compound; space group; system; theory; remark; result
AcHO₂; No. 11; -; DFT (PBEsol); without LO-TO splitting; highest-frequency Γ mode without LO–TO splitting 3662 1/cm
L10 CoPt; P4/mmm; Ti substituting for Pt, 1 in 16; r2SCAN+rVV10; doubtful; energy of substitution -0.87 eV
AlB2-type NbB₂; -; ruthenium atom occupying a niobium lattice site (RuNb), 12.5% Ru; DFT (r2SCAN); -; "cell parameter a 3.076 angstrom; lattice constant c 3.363 angstrom; average of the 12 shortest interatomic distances from the doping site 2.473 angstrom; volume change per atom -0.054 %"
ScRhPt₂; No. 123; -; DFT (PBEsol); -; electronic density of states near the Fermi level (within about 0.4 eV) 0.775 states/eV per atom
Hf2PdCu; P4/mmm; Mo substituting for Hf, 1 in 16; DFT (r2SCAN); -; "cell parameter a 3.264 angstrom; lattice constant c 6.471 angstrom; average of the 14 shortest interatomic distances from the doping site 3.002 angstrom; volume change per atom -0.708 %"
SrPd₂AsP₃; No. 44; -; DFT (r2SCAN); doubtful: the cell and its end members may not have kept one structure; alloy formation enthalpy from the I4/mmm parent compounds SrPd₂P₄ and SrPd₂As₄ 17.46 meV atom⁻¹
AgBO₂ (110); No. 122; 8.2 Å film; DFT-LDA; -; electron affinity (EA) 4.69 eV
ordered Na₀.₅Li₀.₅Ag₂Cl₃; No. 65; -; LDA (VWN); doubtful: it includes the strain energy of another functional's geometry; alloy formation enthalpy from the I4/mmm parent compounds NaAg₂Cl₃ and LiAg₂Cl₃ 1.087 meV atom⁻¹
ordered Mg₀.₄Zn₀.₆O; No. 44; -; DFT (r2SCAN); -; E_form -2.16 eV per atom
Nb₆SnSe₈; No. 147; chlorine atom occupying a selenium lattice site (ClSe) (6-fold site), 1 in 16; MACE-MPA-0 (machine-learned potential); -; energy of substitution 0.67 eV
CaAu₂In₂; No. 139; -; r2SCAN+D3(BJ)-ATM; -; E_form -0.56 eV per atom
MnPSe₄; No. 12; two-dimensional (2D) nanosheet, 2 layers; GAM; -; electron work function 5.01 eV
Ti₂B₃; No. 15; -; DFT (r2SCAN); -; electronic density of states near the Fermi level (within about 0.4 eV) 0.313 states/eV per atom
Sr₄Pd₈BiSb₃; No. 42; -; hybrid DFT (HSE06); doubtful: it includes the strain energy of another functional's geometry; alloy formation enthalpy from the Pmmn parent compounds SrPd₂Bi and SrPd₂Sb -0.773 meV atom⁻¹
ordered Ba₀.₅Sr₁.₅NiO₄; No. 38; -; DFT (r2SCAN); doubtful: it includes the strain energy of another functional's geometry; E_form -2.18 eV per atom
BaWO₄; No. 15; germanium atom occupying an oxygen lattice site (GeO), 1 in 16; WC; doubtful: it includes the strain energy of another functional's geometry; energy of substitution 7.37 eV